Simulation summary

HSE06 (partly with r2SCAN force constants) + T-matrix and Boltzmann transport run on zincblende GeSi (space group F4̄3m), Rh_Ge, ordered model, charge q = 0, spin moment 1 μB per defect, n_def = 1×10²⁰ cm⁻³ (remark: the same calculation in r2SCAN missed its lab check; leaves out scattering by the defect's spin or reorientation; rough, as its electronic state depends on the k-points; the real, disordered material conducts heat much less well) finished: κL (300 K, defect mass perturbation only) = 104 W/(m·K), phonon thermal conductivity at 300 K with defect-induced force-constant changes but no mass difference = 32.0 W/(m·K)
HSE06 (partly with r2SCAN force constants) + T-matrix and Boltzmann transport run on zincite (ZnO), N_O, q = +1, S = 2/2, n_def = 1×10²⁰ cm⁻³, without phonon–carrier scattering, orientational average (remark: the same calculation in r2SCAN missed its lab check on dopants that give free carriers; the defect's scattering is probably a little low; leaves out scattering by the defect's spin or reorientation; from a small supercell, whose images affect the defect strongly) finished: phonon thermal conductivity at 300 K with defect-induced force-constant changes but no mass difference = 24.7 W/(m·K)
PBEsol (partly with r2SCAN force constants) + T-matrix and Boltzmann transport run on beta-Si₃N₄, Cᵢ, charge state -2, free-carrier scattering neglected, directionally averaged (remark: the same calculation in r2SCAN missed its lab check on dopants that give free carriers; the defect's scattering is probably a little low; this method makes the pure crystal's conductivity far too high) finished: κL at 300 K with 1 × 10¹⁷ defects/cm³ = 163 W/(m·K), κ_lat(300 K) at a defect concentration of 1×10¹⁸ cm⁻³ = 160 W/(m·K), lattice thermal conductivity at 300 K for a defect concentration of 1 × 10¹⁹ cm⁻³ = 139 W/(m·K), κ_latt(300 K) at a defect concentration of 1×10²⁰ cm⁻³ = 73.7 W/(m·K)